First-principles data

Rh2PtNi (P4/mmm), Ir_{Pt}, 1-in-8 replacement by r²SCAN => density of states within about 0.4 eV of the Fermi level 1.111 states/eV per atom, net spin moment of the cell 18.11 μB, largest spin moment on one atom 1.020 μB
LaZnIn (P63mc), Cd_{Zn}, 1-in-8 replacement by DFT-LDA => density of states within about 0.4 eV of the Fermi level 0.384 states/eV per atom